formula & space group & case & theory & min. optical phonon freq. at Γ (imag. as negative) [cm^-1] \\
\hline
GeSc$_2$Se$_2$Te$_2$ & I-4m2 & - & SevenNet-l3i5 (machine-learned potential) & -26.31 \\
AlH3 & R-3c & -2.4% biaxial strain in the (0001) plane & MACE-MPA-0 (machine-learned potential) & 329.5 \\
Mo$_2$SeS$_3$ & - & nanosheet & CHGNet 0.3.0 (machine-learned potential) & 118.0 \\
ReMoO6 & Cmmm & - & PET-MAD-S 1.6 (machine-learned potential) & -95.50 \\